According to PBEsol, a Mo adatom on Ir(110) has a closest Ir separation at the energetically most favourable adsorption site of 2.49 Å, a vertical distance above the outermost atom of the clean surface, at the minimum-energy site of 1.24 Å, a Bader partial charge at the energetically preferred site of 0.79 e and an adatom local spin magnetic moment, magnitude, by Hirshfeld analysis at the energetically most favourable site of 0.00 Bohr magnetons.